Ca3V2O8 [Cmce] | r²SCAN0 | optical permittivity ε_opt: 3.18 | wavenumber of the lowest optical phonon at the Γ point: 97 cm^-1 | maximum zone-center phonon frequency with LO-TO splitting: 966 cm^-1
Ta5GaSn2 (210) [I4/mcm] | DFT-r2SCAN | vacuum work function: 4.23 eV
ScPtZn [Cmcm] | Ziman's formula (on r²SCAN's electron-phonon coupling, with PBEsol's spin-orbit correction) | phonon-limited TCR at 300 K (r2SCAN, including any SOC correction): 0.358 % per K
Sc3Rh7P4 [C2/m] | r²SCAN+rVV10, for the best-conducting or the mean polarisation (remark: above a zero of ε1 at 1.03 eV that is too damped to count) | first plasmon energy Ep (best-conducting or mean polarisation): 21.27 eV